Ca2TiRh4As3 (P-4m2); DFT (r2SCAN); mean Bader charge (Ca) 1.40 e; mean Bader charge (Ti) 1.35 e; mean Bader charge (Rh) -0.70 e; mean Bader charge (As) -0.45 e
intermetallic Pd₅PtSn₂ (Pbam); DFT (r2SCAN); states at the Fermi level 0.20 per eV per atom
calcium iridium aluminum silicide CaIr₂AlSi (P4/nmm); DFT (r2SCAN); mean Bader charge (Ca) 1.43 e; mean Bader charge (Ir) -2.28 e; mean Bader charge (Al) 1.93 e; mean Bader charge (Si) 1.21 e
La2Cu3Ge5 (Ibam); DFT (r2SCAN); interband ε2 (0.5 eV) 71; interband ε2 (0.75 eV) 47; interband ε2 (1 eV) 37; interband ε2 (1.25 eV) 32; interband ε2 (1.5 eV) 29; interband ε2 (2 eV) 23
ytterbium palladium germanide Yb₂Pd₃Ge₅ (Ibam); DFT (r2SCAN); states at the Fermi level per eV per atom of its element (Yb 5d) 0.30; states at the Fermi level per eV per atom of its element (Yb 4f) 0.91; states at the Fermi level per eV per atom of its element (Pd 4d) 0.17; states at the Fermi level per eV per atom of its element (Ge 4s) 0.056; states at the Fermi level per eV per atom of its element (Ge 4p) 0.27
copper titanium sulfide CuTi₁₆S₃₂ (R3m); DFT (r2SCAN); mean Bader basin volume (Cu) 13.2 Å³; mean Bader basin volume (Ti) 8.8 Å³; mean Bader basin volume (S) 25.0 Å³
AgAsO₃ (C2/c); r²SCAN shifted to the HSE06 gap; theoretical onset above band gap 0.58 eV; onset of direct absorption at 10 per μm 4.33 eV; direct absorption at 589 nm 0.00 per μm; efficiency of an ideal solar cell 0.5 μm thick by direct absorption 6.1 %
strontium platinum antimonide Sr₂Pt₂Sb (C2/c); r²SCAN+rVV10; elastic constant (C11) 121 GPa; elastic constant (C12) 54.4 GPa; elastic constant (C13) 56.4 GPa; elastic constant (C22) 114 GPa; elastic constant (C23) 57.1 GPa; elastic constant (C33) 119 GPa